Simulation summary

crystal; system; theory; remark; result
gas-phase ligand exchange MnCp2 + AlH3 → MnHCp + AlH2Cp; -; PW6B95-D3(BJ)//ωB97X-D3(BJ); "not checked against measurements; a ground state's spin is unsure"; reaction enthalpy at 298 K 24.7 kJ/mol
gas-phase reaction WCl2F3 + HF → WClF4 + HCl; -; PBE0-D3(BJ)//ωB97X-D3(BJ); "the same calculation in ωB97M-V missed its lab check on transition metals' reaction enthalpies; strong spin-orbit coupling is left out"; reaction enthalpy at 298 K -1.9 kJ/mol
protolytic cleavage of a ligand from HfI4 by CH3C(O)OH yielding Hf(CH3C(O)O)I3 and HI in the gas phase; -; r2SCAN-D4//ωB97X-D3(BJ); the same calculation in ωB97M-V missed its lab check on transition metals' reaction enthalpies; reaction enthalpy at 298 K -28.2 kJ/mol
gas-phase insertion Al(CH3CH(CH3)O)(CH3)2 + SiHCl → Al(CH3CH(CH3)O)(SiHClCH3)(CH3); -; r2SCAN-D4//ωB97X-D3(BJ); -; reaction enthalpy at 298 K -207.0 kJ/mol
the gas-phase ligand exchange SiH2(CH3)(N(CH3)2) + Al(CH3)3 → SiH(CH3)2(N(CH3)2) + AlH(CH3)2; -; CCSD(T)//ωB97X-D3(BJ); not checked against measurements; reaction enthalpy at 298 K -3.1 kJ/mol
gas-phase reaction SiHCl3 + PH3 → PH2SiHCl2 + HCl; -; CCSD(T)//ωB97X-D3(BJ); -; reaction enthalpy at 298 K 71.3 kJ/mol
gas-phase oxidative addition Ir(hfac)(CO)2 + HI -> IrH(hfac)I(CO)2 (hfac = hexafluoroacetylacetonate); hfac: hexafluoroacetylacetonate; PW6B95-D3(BJ)//ωB97X-D3(BJ); "the same calculation in ωB97M-V missed its lab check on transition metals' reaction enthalpies; the path may end in a higher isomer of the product"; reaction enthalpy at 298 K -57.0 kJ/mol
gas-phase oxidative addition RhCp + H2S → RhHCp(SH); -; PW6B95-D3(BJ)//ωB97X-D3(BJ); the same calculation in ωB97M-V missed its lab check on transition metals' reaction enthalpies; reaction enthalpy at 298 K -189.4 kJ/mol
gas-phase protolysis Mo((CH3)3CN)2(N(CH3)2)2 + H2O2 → Mo((CH3)3CN)2(N(CH3)2)(OOH) + HN(CH3)2; -; PBE0-D3(BJ)//ωB97X-D3(BJ); the same calculation in ωB97M-V missed its lab check on transition metals' reaction enthalpies; reaction enthalpy at 298 K -30.6 kJ/mol
the gas-phase ligand exchange CoCl2 + SiH2Cl2 → CoHCl + SiHCl3; -; CCSD(T)//ωB97X-D3(BJ); not checked against measurements; reaction enthalpy at 298 K 64.9 kJ/mol
gas-phase reaction of the precursor Ir(hfac)(CO)2 with the co-reactant SiH4, giving IrH(SiH3)(hfac)(CO)2 by oxidative addition; hfac: hexafluoroacetylacetonate; r2SCAN-D4//ωB97X-D3(BJ); the same calculation in ωB97M-V missed its lab check on transition metals' reaction enthalpies; reaction enthalpy at 298 K -36.9 kJ/mol
ligand redistribution ZrF4(g) + TiCl4(g) → ZrClF3(g) + TiCl3F(g); -; r2SCAN-D4//ωB97X-D3(BJ); not checked against measurements; reaction enthalpy at 298 K -2.8 kJ/mol
ligand redistribution SnCl4(g) + GeH4(g) → SnHCl3(g) + GeH3Cl(g); -; PBE0-D3(BJ)//ωB97X-D3(BJ); not checked against measurements; reaction enthalpy at 298 K 2.5 kJ/mol
the gas-phase abstraction Si(CH3)4 + CH3 → Si(CH2)(CH3)3 + CH4; -; ωB97M-V//ωB97X-D3(BJ); -; "reaction enthalpy at 298 K -13.9 kJ/mol; Gibbs energy of reaction at 100 °C and 1 bar -22.4 kJ/mol; Gibbs energy of reaction at 200 °C and 1 bar -24.2 kJ/mol; Gibbs energy of reaction at 300 °C and 1 bar -25.8 kJ/mol; Gibbs energy of reaction at 400 °C and 1 bar -27.2 kJ/mol"
the gas-phase reaction Mo((CH3)3CN)2(N(CH3)2)2 + SiH3OH → Mo((CH3)3CN)2(N(CH3)2)(OSiH3) + HN(CH3)2; "second reactant: a molecular model of a lone silanol, in its smallest model; surface modeled: silica"; PBE0-D3(BJ)//ωB97X-D3(BJ); not checked against measurements; reaction enthalpy at 298 K -42.7 kJ/mol
ligand redistribution GaH(CH3)2(g) + BH3(g) → GaH2(CH3)(g) + BH2CH3(g); -; PW6B95-D3(BJ)//ωB97X-D3(BJ); not checked against measurements; reaction enthalpy at 298 K -24.8 kJ/mol
isolated-molecule (gas-phase) reaction Hf(N(CH3)2)4 + H2O2 → Hf(N(CH3)2)3(OOH) + HN(CH3)2; -; r2SCAN-D4//ωB97X-D3(BJ); the same calculation in ωB97M-V missed its lab check on transition metals' reaction enthalpies; reaction enthalpy at 298 K -85.4 kJ/mol
the gas-phase ligand exchange TaF5 + In(CH3)3 → Ta(CH3)F4 + In(CH3)2F; -; r2SCAN-D4//ωB97X-D3(BJ); not checked against measurements; reaction enthalpy at 298 K 44.2 kJ/mol
gas-phase abstraction Pt(CH3)2(cod) + NH2 → Pt(CH2)(CH3)(cod) + NH3; cod: 1,5-cyclooctadiene; PW6B95-D3(BJ)//ωB97X-D3(BJ); the same calculation in ωB97M-V missed its lab check on transition metals' reaction enthalpies; reaction enthalpy at 298 K -43.5 kJ/mol
the gas-phase protolysis AlH(CH3)2 + (CH3)3CNH2 → AlH((CH3)3CNH)(CH3) + CH4; -; ωB97M-V//ωB97X-D3(BJ); -; "reaction enthalpy at 298 K -99.3 kJ/mol; Gibbs energy of reaction at 100 °C and 1 bar -82.4 kJ/mol; Gibbs energy of reaction at 200 °C and 1 bar -77.8 kJ/mol; Gibbs energy of reaction at 300 °C and 1 bar -73.1 kJ/mol; Gibbs energy of reaction at 400 °C and 1 bar -68.4 kJ/mol"
oxidative addition MoCl4(g) + H2S(g) → MoH(SH)Cl4(g); -; r2SCAN-D4//ωB97X-D3(BJ); "the same calculation in ωB97M-V missed its lab check on transition metals' reaction enthalpies; a species has a lower, rearranged form; the bond is only partly broken in the product"; reaction enthalpy at 298 K 78.3 kJ/mol
the gas-phase insertion Nb(CH3)3Cl2 + SiF2 → Nb(SiF2CH3)(CH3)2Cl2; -; ωB97M-V//ωB97X-D3(BJ); this method missed its lab check on transition metals' reaction enthalpies; "reaction enthalpy at 298 K -153.4 kJ/mol; Gibbs energy of reaction at 100 °C and 1 bar -85.9 kJ/mol; Gibbs energy of reaction at 200 °C and 1 bar -68.0 kJ/mol; Gibbs energy of reaction at 300 °C and 1 bar -50.3 kJ/mol; Gibbs energy of reaction at 400 °C and 1 bar -32.9 kJ/mol"
gas-phase ligand exchange NiCp(NO) + AlH3 → NiH(NO) + AlH2Cp; -; ωB97M-V//ωB97X-D3(BJ); "not checked against measurements; spin-contaminated"; "reaction enthalpy at 298 K 118.0 kJ/mol; Gibbs energy of reaction at 100 °C and 1 bar 98.1 kJ/mol; Gibbs energy of reaction at 200 °C and 1 bar 92.5 kJ/mol; Gibbs energy of reaction at 300 °C and 1 bar 86.8 kJ/mol; Gibbs energy of reaction at 400 °C and 1 bar 81.0 kJ/mol"
ligand redistribution W(CH3)6(g) + AlCl3(g) → W(CH3)5Cl(g) + Al(CH3)Cl2(g); -; PBE0-D3(BJ)//ωB97X-D3(BJ); not checked against measurements; reaction enthalpy at 298 K -20.0 kJ/mol